Calculated properties

[r2SCAN meta-GGA] Ba2Bi2O2Se3 [C2/m]: highest Gamma-point phonon wavenumber of the calculated cell = 544.9 cm⁻¹
[HSE12+SOC] ordered Ba0.5Ca0.5Se [P63/mmc]: average volume per atom = 31 Å³ per atom
[Tersoff (force field)] ordered Ge0.7Si0.3 [R3m], biaxially strained by +1.6% in the (11-20) plane: strain energy = 6.215 meV atom⁻¹, average in-plane normal stress (+ tensile, − compressive) = 2.780 GPa
[optPBE-vdW] ordered Ba0.75Sr0.25O [Cmmm]: average volume per atom = 21 Å³ per atom